Calculated properties

A 2D sheet of Mo2SSe3 (-1% uniaxial strain in its plane, at right angles to a shortest lattice vector) was studied in HSEsol (remark: doubtful), where its E_vac − E_VBM equals 5.8 eV.